DFT results

Within the study of doping limits (r2SCAN+rVV10, against HSE06's band edges), AgSbSe in No. 62 is found to have an upper limit of the Fermi level under n-type doping, measured down from the CBM of 0.28 eV and a p-type doping limit above the VBM of -0.55 eV.